* D024 TiNi₃, at the r2SCAN equilibrium geometry: r2SCAN meta-GGA ρλ along the a axis at constant λ 62.0 ×10⁻¹⁶ Ω m², (ρ₀λ)_c, constant mean free path 33.5 ×10⁻¹⁶ Ω m², ρλ (constant λ, from direction-averaged σ) 48.3 ×10⁻¹⁶ Ω m²
* CrB-type ZrPd, r2SCAN-relaxed structure, a < c < b: DFT (PBEsol) (remark: the lattice has imaginary phonons at 295 K in one or more functionals) ρλ along the a axis at constant λ 14.7 ×10⁻¹⁶ Ω m², resistivity–mean free path product for transport along b, constant-λ approximation 16.8 ×10⁻¹⁶ Ω m², (ρ₀λ)_c, constant mean free path 19.9 ×10⁻¹⁶ Ω m², ρλ (constant λ, from direction-averaged σ) 16.9 ×10⁻¹⁶ Ω m²